Q: What does r2SCAN give for Ag substituting for Pd (12-fold site) in YPd5Al (P4/mmm) (1 in 20)?
A: The lattice parameter a is 4.104 Å, the unit-cell parameter c is 7.003 Å, the mean distance between the dopant and its 12 nearest neighbours is 2.917 Å and the relative change in volume per atom is 0.465 %.